DFT results

formula & space group & case & functional & net magnetic moment [μB per atom] \\
\hline
Fe₂CoPt & No. 187 & - & DFT-r2SCAN & 1.99 \\
VPd₂Cu & No. 69 & - & optB86b-vdW & 0.00 \\
NiWO₄ & No. 13 & +−+− spin arrangement & PBEsol+U & 0.00 \\
UPdSn & No. 194 & - & optB86b-vdW & 0.92 \\
Gd₆CoTe₂ & No. 189 & -1% strain applied along the [0001] axis & DFT-PBEsol & 4.95 \\
Fe3B2 & P4/mbm & at 1.5 GPa & TASK & 1.45 \\
PbPr₂Sc₂O₇ & No. 139 & at a pressure of 6 GPa & DFT-HSE06 & 0.33 \\
Pd₃Ni₄ & No. 44 & FM & DFT-PBEsol & 0.54 \\